Simulation summary

HSE06 (on a learned potential's structures, which DFT didn't relax again where its forces were small, with any size correction from that potential's own relaxations, and in HSE06's lattice) predicts that pyrochlore Gd2Ti2O7 (ion: Cu, by: interstitial, directions: 1) has a HSE06 migration barrier of interstitial Cu along the lowest-energy path of 1.42 eV. a search for hops corrected in HSE06 (with a learned potential, which alone relaxed some or all structures) predicts that MgHf(BO3)2 [R-3, rhombohedral] (ion: Cu, by: interstitial, directions: 1) has a HSE06 migration barrier of interstitial Cu along the lowest-energy path of 0.49 eV.